When the elementary step CHCCCHCC* + * → CCCHCC* + CH* on Ru(10-11) is calculated with r2SCAN+rVV10//rev-vdW-DF2 (remark: not checked against measurements), the ΔE of reaction with adsorbates at infinite separation is -0.69 eV.
We ran r2SCAN on r2SCAN+rVV10 geometries on the reaction B-O + NH3 → B-NH2 + H-O of one molecule with one B-O bond in Si28B6P4O75 glass (a borophosphosilicate with Si, B and P in the atomic proportions 14:3:2) (local geometry of one site picked for a low-energy final state: 1.36 Å bond from the attacked B (3 O ligands) to the leaving O (bound to 1 B and 1 Si, 149° apart)) (remark: the same calculation in r2SCAN+rVV10 missed its lab check on reaction energies; the glass is a bond-switching model; other bonds change too) and found that its ΔE_rxn (vs. free molecule + empty glass, negative = favourable) is -0.52 eV.
We ran r2SCAN+rVV10//rev-vdW-DF2 on detachment of acac from SiH2 in SiH2OC(CH3)(CHC(CH3)(O))* on Rh(211), with both fragments remaining adsorbed (acac: acetylacetonate) (remark: not checked against measurements; the slab's lower magnetic state isn't used) and found that its ΔE of reaction with adsorbates at infinite separation is 0.08 eV.
We ran r2SCAN+rVV10//rev-vdW-DF2 on BF2(a) → BF(a) + F(a) on the Mo(321) facet (remark: not checked against measurements) and found that its ΔE of reaction with adsorbates at infinite separation is -1.29 eV.
We ran RPBE//r2SCAN+rVV10 on the reaction Mo(NMe2)4 → Mo(NMe2)3* + NMe2* (Mo(NMe2)4 = tetrakis(dimethylamido)molybdenum) on bare W(110) (1.13 nm² cell) (remark: not checked against measurements; other bonds change too) and found that its ΔE_rxn (separated reactants → adsorbed products) is -1.64 eV.
When the reaction [C6H4N3]* + Hf(NMe2)4 → NMe2* + [C6H4N3]Hf(NMe2)3 (Hf(NMe2)4 = tetrakis(dimethylamido)hafnium) at a full inhibitor layer of benzotriazole (bound by benzotriazole + OH* → C6H4N3* + H2O; 2.1 per nm²) on amorphous SiO2 with 4.1 OH per nm² (1.45 nm² cell) is calculated with ωB97M-V//r2SCAN+rVV10 (remark: not checked against measurements; one patch of a glass that a learned potential made; the slab has a lower form), the ΔE_rxn (separated reactants → adsorbed products) is -1.91 eV and the reaction energy from the separated reactants to the separated products is -0.53 eV.
When the reaction Al(Me-amd)(CH3)* → Al(CH3)* + Me-amd* on Cu(111) (Me-amd: N,N'-dimethylacetamidinate) is calculated with r2SCAN+rVV10//rev-vdW-DF2 (remark: this method puts whole depositions too far uphill), the ΔE of reaction with adsorbates at infinite separation is 0.82 eV.
We ran r2SCAN+rVV10 on the reaction Si-H* + HfCp(OMe)3 → Si-OMe* + HfH(C5H5)(OMe)2 (HfCp(OMe)3 = (cyclopentadienyl)trimethoxohafnium) on Si(100)-(2×1), with one H on each dimer atom (1.18 nm² cell) (remark: not checked against measurements) and found that its ΔE_rxn (separated reactants → adsorbed products) is -0.08 eV, its reaction energy from the separated reactants to the separated products is 0.68 eV and its desorption energy of the gaseous by-product is 0.76 eV.
When the reaction Al(C2H5)2Br* → Al(C2H5)Br* + C2H5* on Al-terminated γ-TiAl(110) is calculated with optB88-vdW//rev-vdW-DF2 (remark: this method puts whole depositions too far uphill), the ΔE of reaction with adsorbates at infinite separation is -0.06 eV.
When the reaction BH2* → BH* + H* (decomposition of an adsorbed fragment; the group's H moves to a surface C atom that is two bonds from its site) at two neighbouring atoms of a step's edge (C-BH2 and bare C) on otherwise H-covered 4H-SiC(0001) with bilayer steps (2.62 nm² cell) is calculated with HSE06-D3(BJ)//r2SCAN+rVV10 (remark: not checked against measurements; other bonds change too), the reaction energy, E(products) − E(reactants) is -0.64 eV.
We ran optB88-vdW//rev-vdW-DF2 on the reaction between adsorbed Si3H8 and adsorbed Cl giving adsorbed SiH3SiH2SiH2 and adsorbed HCl on Si-terminated C49-TiSi2(021) (indexed with a < c < b) (remark: not checked against measurements; an adsorbate has partly split) and found that its ΔE of reaction with adsorbates at infinite separation is 0.79 eV.
When the reaction Ir(chd)* + O* → Ir(cyclo[CH2CHCHCHCHCH])* + OH* on Ir(211) (chd: 1,3-cyclohexadiene) is calculated with RPBE//rev-vdW-DF2 (remark: this method puts whole depositions too far uphill), the ΔE of reaction with adsorbates at infinite separation is -0.21 eV.
We ran rev-vdW-DF2 on the reaction C2H5* → CH3CH* + H* on Al-terminated θ-CuAl2(001) (remark: not checked against measurements) and found that its ΔE of reaction with adsorbates at infinite separation is 0.09 eV.
When CH2NH* → CH2N* + H* on Al/Ni-terminated NiAl(110) is calculated with r2SCAN+rVV10//rev-vdW-DF2 (remark: not checked against measurements), the ΔE of reaction with adsorbates at infinite separation is -0.43 eV.
When the reaction Mo(NH3)F2* → Mo(NH2)(HF)F* on Mo/N-terminated β-Mo2N(001) is calculated with optB88-vdW//rev-vdW-DF2 (remark: this method puts whole depositions too far uphill), the ΔE of reaction with adsorbates at infinite separation is 0.95 eV.
We ran rev-vdW-DF2//r2SCAN+rVV10 on the reaction O-H* + Mo(NtBu)2(NMe2)2 → O-Mo(NtBu)2(NMe2)* + HNMe2 (Mo(NtBu)2(NMe2)2 = bis(tert-butylimido)bis(dimethylamido)molybdenum) on OH/NH-covered β-Si3N4(0001), with 6.0 OH nm⁻² and 6.0 NH nm⁻² (1.50 nm² periodic slab model) (remark: not checked against measurements; the slab has a lower form) and found that its ΔE_rxn (separated reactants → adsorbed products) is -1.43 eV, its reaction energy from the separated reactants to the separated products is -1.05 eV and its desorption energy of the gaseous by-product is 0.38 eV.